DFT results

[PBE] BiSbO₄ (bismuth antimonate) (I4₁/a), at 7.5 GPa: computed min. direct gap = 2.298 eV
[PBE0] SnSi7 (P-43m): computed min. direct gap = 1.542 eV
[HSE03] KNaNb2O6 (R3m), +1.2% shear strain between [0001] and [1-100]: computed min. direct gap = 3.530 eV
[HSE06@PBE] Na5LiS6 (Amm2), +1.6% biaxial strain in the (010) plane: computed min. direct gap = 2.695 eV
[r2SCAN+rVV10] Ge₂Y₂Te₅ (P-3m1), -0.75% biaxial strain in the (0001) plane: computed min. direct gap = 1.050 eV
[PBEsol] Cd₄HgS₅ (Imm2): computed min. direct gap = 0.634 eV
[PBE+D3(BJ)] In₂Te₃ (indium(III) telluride) (Imm2), +1% uniaxial strain along [001] (remark: doubtful: the gap is so narrow that the bands may be crossed or inverted): computed min. direct gap = 0.058 eV [experiment: unstrained In2Te3 (F-43m): smallest direct gap 1.14 eV (298 K)]
[PBEsol0] Cd₂HgSeTe₂ (P3m1), +1.5% biaxial strain in the (0001) plane, other dimensions held: computed min. direct gap = 0.928 eV
[PBEsol] ZnTiO₃ (zinc metatitanate) (Imma): computed min. direct gap = 1.944 eV [experiment: ZnTiO3 (R-3): band gap 3.1 eV]
[r2SCANh] Pb₂HfTiO₆ (P4mm): computed min. direct gap = 4.004 eV
[LDA] layered perovskite Na₂La₂Ti₃O₁₀: computed min. direct gap = 2.200 eV [experiment: band gap 3.5 eV (powder)]
[r²SCAN] BN, sheet, -2.4% uniaxial strain along a shortest lattice vector: computed min. direct gap = 5.448 eV
[LDA] Mg₃Sb₂ (magnesium antimonide) (Pn-3m) (remark: doubtful: the gap is so narrow that the bands may be crossed or inverted): computed min. direct gap = 0.089 eV
[PBE] ScInO₃ (P6₃/mmc): computed min. direct gap = 2.453 eV
[LDA] In₂GaAlN₄ (Cm): computed min. direct gap = 0.765 eV
[HSE06@PBE] GeSiO₄ (P2₁), +2% uniaxial strain along [100]: computed min. direct gap = 5.891 eV